| Formula | Symmetry | System | Functional | Remark | Isotropic hyperfine coupling constant of ¹⁷⁷Hf [MHz] | ¹⁷⁷Hf anisotropic hyperfine parameter b (A∥ = a + 2b) [MHz] |
|---|---|---|---|---|---|---|
| monoclinic HfO₂ | P2₁/c | defect pair of N at an interstitial site and Si replacing Hf, charge +2, spin 1/2, about C1 symmetry, nucleus: Hf with 7 O at 2.01 to 2.31 Å, 3.18 Å from the atom with the most spin | DD-PBE0 on HSE06 geometries | the isotropic part lacks core polarization | 21.8 | 2.85 |
| HfZrO4 | Pc | La on Hf's site next to Ta on Hf's site, polar orthorhombic phase, Hf and Zr in alternate (001) planes, charge +1, spin 1/2, about C1 symmetry, nucleus: Hf with 7 O at 2.03 to 2.26 Å, 2.1 Å from the atom with the most spin | PBEsol on HSE06 geometries | a lower, rearranged state exists; the isotropic part lacks core polarization | -17.4 | -0.75 |